Computed values

gallium nitride (space group P6₃mc), ordered alloy formed by replacing 1 out of every 6 Ga atoms with Al, wurtzite-type, uncharged Ga₅AlN₆ cell in space group P31m, under pure shear stress along [1̄21̄0] on (101̄0), remaining stresses relaxed by r²SCAN (remark: not checked against measurements; earlier instabilities weren't tested) -> τ_ideal (true shear stress, first peak) 20.9 GPa, engineering shear strain γ at the ideal shear strength 28 %, ideal shear strength change (τ_alloy − τ_host)/τ_host 0.9 %
titanium nitride (space group Fm3̄m), fully relaxed (001)[100] shear deformation by RPBE (remark: the same calculation in r2SCAN missed its lab check) -> τ_ideal (true shear stress, first peak) 34.0 GPa